Simulation summary

[r²SCAN] tetragonal Hg₂LiBSe₄ in I-4, (001) biaxial strain, ε = -3%: strain energy E_s = 9.558 meV atom⁻¹, average in-plane stress (tensile positive) = -2.310 GPa
[r²SCAN] Pb5SnS2Te4 in Pm, -3.6% biaxial strain in the (100) plane: strain energy E_s = 12.99 meV atom⁻¹, average in-plane stress (tensile positive) = -1.958 GPa